{"compound": "Ag2AlGaS4", "space_group": "I-4, #82", "system": "1/1 superlattice", "method": "r²SCAN", "volume [Å³/atom]": 21.3}
{"compound": "Zr2Mn2Co2SnPb", "space_group": "P-4m2, #115", "system": "1/1 superlattice", "method": "HSE06", "remark": "not the ground state", "largest spin moment on one atom [μB]": 3.928}
{"compound": "Ni2CuSn", "space_group": "Amm2, #38", "method": "r²SCAN", "remark": "doubtful: it includes the strain energy of another functional's geometry", "formation energy [eV/atom]": -0.08}
{"compound": "Hf4GaGe", "space_group": "P4/mbm", "system": "2 + 2 superlattice", "method": "PET-MAD-S 1.6 (machine-learned potential)", "volume [Å³/atom]": 19.3}
{"compound": "CdSiAsP", "space_group": "I212121, #24", "system": "1/1 superlattice", "method": "r²SCAN", "hole mass (harmonic mean over directions) [m_e]": 0.238}
{"compound": "Cd2HgSe2Te", "space_group": "Imm2, #44", "method": "GW (G₀W₀@HSE06)", "calculated band gap [eV]": 0.78}
{"compound": "WRh2Ni", "space_group": "Amm2, #38", "method": "PET-OMat-S (machine-learned potential)", "bulk modulus [GPa]": 268}
{"compound": "MoIr2Co", "space_group": "Ama2, #40", "method": "BEEF-vdW", "density of states within about 0.4 eV of the Fermi level [states/eV per atom]": 0.779, "spin polarisation near the Fermi level [%]": 3.07, "largest spin moment on one atom [μB]": 0.875}